Computed values

| formula | case | theory | remark | ΔE<sub>stack</sub> vs. AbC AbC [meV per unit cell] | d<sub>int</sub> (distance between the layers' facing atomic planes) [Å] |
|---|---|---|---|---|---|
| bilayer of SnSSe (Se-Sn-S from the bottom) on SnSSe (S-Sn-Se from the bottom) with its upper layer shifted 1/6 of the cell's long diagonal from AbC CaB stacking | sites lettered from the bottom, anions in capitals, AbC AbC is at 1/3 | r²SCAN+rVV10 | not checked against measurements | 48.17 | 3.594 |